a GaAl3P2As2(11-20) slab (space group #156) (t_film = 7.9 Å) was studied in PET-MAD-S 1.6 (machine-learned potential), where its surface energy equals 0.78 J/m2.
Within DFT-r2SCAN, a L12 VCo3(311) slab (t_film = 6.3 Å) (remark: doubtful: the reference from which the result counts may be unsound) is found to have a surface energy of 2.63 J/m2.
Within r²SCAN+rVV10, the (110) surface of Rb2NaCrF6 (space group Fm-3m) (5.9 Å film) is found to have a surface energy of 0.63 J/m2.
a Cs4PtO4(010) slab (space group #12) (t_film = 13.2 Å) was studied in SG4 (remark: doubtful: it includes the strain energy of another functional's geometry), where its surface energy equals 0.39 J/m2.
Within r²SCAN+SOC, an AgPSe(100) slab (space group #62) (t_film = 6.1 Å) is found to have a surface energy of 0.20 J/m2.
Within DFT-HSE06, the (110) surface of BaScAuS3 (space group Cmcm) (7.6 Å film) (remark: doubtful: it includes the strain energy of another functional's geometry) is found to have a surface energy of 0.37 J/m2.
a CdZn4Se4Te(100) slab (space group #119) (t_film = 6.2 Å) was studied in PET-OMAD-S (machine-learned potential), where its surface energy equals 0.38 J/m2.
The (110) surface of SrBiO2Br (space group P21/m) (10.8 Å film) was studied in DFT-HSE06, where its surface energy equals 0.38 J/m2.
Within MEAM (force field), a Pt4Cu(10-11) slab (space group #166) (t_film = 7.1 Å) is found to have a surface energy of 1.99 J/m2.
Within DFT-HSE06, a CuClI(100) slab (space group #2) (t_film = 8.1 Å) (remark: doubtful: it includes the strain energy of another functional's geometry) is found to have a surface energy of 0.24 J/m2.
The (10-10) surface of ScPd2Ga (space group P63/mmc) (3.7 Å film) was studied in r²SCAN+SOC (remark: doubtful: it includes the strain energy of another functional's geometry), where its surface energy equals 1.80 J/m2.
a BaPdIn(10-10) slab (space group #189) (t_film = 13.4 Å) was studied in SevenNet-0 (machine-learned potential), where its surface energy equals 0.30 J/m2.
The (100) surface of Pd6ZnSi (space group I4/mmm) (6.1 Å film) was studied in HSE03 (remark: doubtful: it includes the strain energy of another functional's geometry), where its surface energy equals 1.29 J/m2.
Within DFT-r2SCAN, the (001) surface of BaTiO3 (space group C2/c) (11.9 Å film) is found to have a surface energy of 0.61 J/m2.
Within MACE-MPA-0 (machine-learned potential), the (10-11) surface of Cr2Rh2C (space group R-3m) (4.7 Å film) is found to have a surface energy of 2.18 J/m2.
Within MACE-MPA-0 (machine-learned potential), the (001) surface of Y2HfO5 (space group Cmcm) (10.8 Å film) is found to have a surface energy of 1.34 J/m2.
Within DFT (LDA), an AlAsO4(100) slab (space group #65) (t_film = 15.0 Å) (remark: doubtful: it includes the strain energy of another functional's geometry) is found to have a surface energy of 2.59 J/m2.
Within HSEsol, a MgAgCl3(10-11) slab (space group #148) (t_film = 10.7 Å) (remark: doubtful: it includes the strain energy of another functional's geometry) is found to have a surface energy of 0.28 J/m2.
Within DFT-r2SCAN, the (100) surface of Zr2Si (space group I4/mmm) (5.8 Å film) is found to have a surface energy of 1.90 J/m2.
Within DFT-HSE06, the (010) surface of CaPdNiAl5 (space group Imm2) (10.9 Å film) (remark: doubtful: it includes the strain energy of another functional's geometry) is found to have a surface energy of 1.40 J/m2.
a LaYInGa(110) slab (space group #216) (t_film = 10.5 Å) was studied in optB86b-vdW (remark: doubtful: it includes the strain energy of another functional's geometry), where its surface energy equals 1.07 J/m2.
Within DFT-PBEsol, a Fe2CoB2(101) slab (space group #127) (t_film = 6.3 Å) is found to have a surface energy of 3.23 J/m2.
The (100) surface of K4AgCl5 (space group I4) (19.1 Å film) was studied in DFT-PBEsol (remark: doubtful: this method may have relaxed the cell to another structure than the given one), where its surface energy equals 0.16 J/m2.
a HfCoSi2(001) slab (space group #63) (t_film = 5.8 Å) was studied in DFT-PBEsol, where its surface energy equals 1.88 J/m2.
Within DFT-r2SCAN, a V3B4(010) slab (space group #71) (t_film = 7.5 Å) is found to have a surface energy of 4.32 J/m2.
a Ta3Ag2(110) slab (space group #139) (t_film = 9.5 Å) was studied in r²SCAN-L (remark: doubtful: it includes the strain energy of another functional's geometry), where its surface energy equals 1.83 J/m2.
Within WC, a K6AsBi(11-20) slab (space group #187) (t_film = 8.9 Å) (remark: doubtful: it includes the strain energy of another functional's geometry) is found to have a surface energy of 0.34 J/m2.
a Mg2Zn3SSe4(100) slab (space group #44) (t_film = 8.0 Å) was studied in HISS (remark: doubtful: it includes the strain energy of another functional's geometry), where its surface energy equals 0.45 J/m2.
Within DFT-HSE06, a MgSc2Hf(10-10) slab (space group #166) (t_film = 4.6 Å) (remark: doubtful: it includes the strain energy of another functional's geometry) is found to have a surface energy of 1.40 J/m2.
The (10-10) surface of YPo (space group Fm-3m) (6.3 Å film) was studied in DFT-r2SCAN, where its surface energy equals 0.66 J/m2.
a Ca4FeO5(001) slab (space group #87) (t_film = 9.4 Å) was studied in r²SCAN+rVV10 (remark: doubtful: it includes the strain energy of another functional's geometry), where its surface energy equals 0.91 J/m2.
an ordered MgS0.2Se0.8(010) slab (space group #71) (t_film = 8.1 Å) was studied in DFT-r2SCAN, where its surface energy equals 0.43 J/m2.